DFT results

TiNbRu2 (space group Fm-3m), at 5 gigapascals
functional: GGA-PBE
lowest q = 0 optical phonon frequency ν_opt (minus sign if imaginary): 186.0 1/cm

Co3IrSi4 (space group R3)
functional: GGA-PBEsol
lowest q = 0 optical phonon frequency ν_opt (minus sign if imaginary): 146.2 1/cm

WFe2Al (space group Fm-3m)
functional: GGA-PBE
remark: not the ground state
lowest q = 0 optical phonon frequency ν_opt (minus sign if imaginary): 181.4 1/cm

PtAu3Sn4 (space group P2/m)
functional: PET-OMAD-S (machine-learned potential)
lowest q = 0 optical phonon frequency ν_opt (minus sign if imaginary): 41.23 1/cm

KCaZrBiO6 (space group F-43m), cell parameters taken from KCaZrNbO6
functional: SevenNet-l3i5 (machine-learned potential)
lowest q = 0 optical phonon frequency ν_opt (minus sign if imaginary): -223.4 1/cm

ordered Mg0.75Zn0.25O (space group Pm-3m), shear strain of +0.75% between the [001] and [110] directions
functional: r²SCAN
lowest q = 0 optical phonon frequency ν_opt (minus sign if imaginary): 190.4 1/cm
average high-frequency dielectric constant: 3.434
n∞ (orientational average): 1.853

ZrN (space group P6_3/mmc), +1% strain along the [0001] axis, no transverse cell relaxation
functional: SevenNet-0 (machine-learned potential)
lowest q = 0 optical phonon frequency ν_opt (minus sign if imaginary): 83.53 1/cm

ordered SnS0.5Se0.5, free-standing 2D crystal
functional: GGA-PBE
lowest q = 0 optical phonon frequency ν_opt (minus sign if imaginary): -70.30 1/cm

SnSiGe (space group Cm), +0.8% (100) biaxial strain
functional: GFN1-xTB (tight binding)
lowest q = 0 optical phonon frequency ν_opt (minus sign if imaginary): 45.96 1/cm

Sb2SeTe2, free-standing 2D crystal, in-plane strain: +1.2%, biaxial
functional: GGA-PBE
lowest q = 0 optical phonon frequency ν_opt (minus sign if imaginary): 41.35 1/cm

alpha-quartz SiO2 (space group P3221)
functional: r²SCAN
lowest q = 0 optical phonon frequency ν_opt (minus sign if imaginary): 129.6 1/cm
average high-frequency dielectric constant: 2.380
n∞ (orientational average): 1.543
ne − no: 0.009
measured: electronic permittivity 2.4 (α-quartz), refractive index 1.555 (quartz, average index), size of the birefringence 0.009 (quartz, amethyst quartz)

ordered K0.5Li0.5Ge (space group Imm2)
functional: GGA-PBEsol
lowest q = 0 optical phonon frequency ν_opt (minus sign if imaginary): -27.37 1/cm